Simulation summary

- In6NP2As3 [P3m1]: DFT (PBEsol) lowest optical phonon at the zone centre (negative if imaginary) 27.65 cm⁻¹
- MoAu [Pmmn]: r2SCAN meta-GGA density of states within about 0.2 eV of the Fermi level 0.604 states/eV per atom, mean Fermi velocity 4.709 10⁵ m/s, Drude plasma energy (mean over directions) 5.405 eV, resistivity times mean free path, ρλ (mean over directions) 9.827 10⁻¹⁶ Ω m²
- RbCsNa2SeS [Imm2]: r2SCAN+SOC calculated band gap 2.66 eV
- MoCo [P4/mmm], biaxially strained by -1% in the (001) plane: r2SCAN meta-GGA density of states within about 0.2 eV of the Fermi level 0.548 states/eV per atom, mean Fermi velocity 6.193 10⁵ m/s, energy relative to the unstrained cell 3.943 meV/atom, mean in-plane stress, positive in tension -5.289 GPa